compound & space group & functional & DOS near E_F (about ±0.4 eV) [states/eV per atom] & formation energy referenced to the I4mm phases of LaZn₃Si and LaZn₃Ge [meV/atom] \\
\hline
La₂Zn₆SiGe & Amm2, #38 & r2SCAN+SOC & 0.264 & -0.059 \\